DFT (r2SCAN) run on Pd2LaSrP2 [P-3m1] finished: interband ε2 (0.5 eV) = 19, interband ε2 (0.75 eV) = 12, interband ε2 (1 eV) = 7.4, interband ε2 (1.25 eV) = 8.1, interband ε2 (1.5 eV) = 11, interband ε2 (2 eV) = 8.1
DFT (r2SCAN) run on Ca12Cu5In [Immm] finished: electrons per atom (filled shells, Cu 3d) = 9.9, band centre from the Fermi level (filled shells, Cu 3d) = -2.95 eV, electrons per atom (filled shells, In 5s) = 1.7, band centre from the Fermi level (filled shells, In 5s) = -5.00 eV, electrons per atom (filled shells, In 5p) = 3.8, band centre from the Fermi level (filled shells, In 5p) = -1.04 eV
r2SCAN + spin-orbit coupling run on C13H11ClN2O2 [P-1] finished: r2SCAN gap with the coupling = 3.39 eV
DFT (r2SCAN) run on Ru6Hf2B [Fm-3m] finished: volume = 14.2 Å³ per atom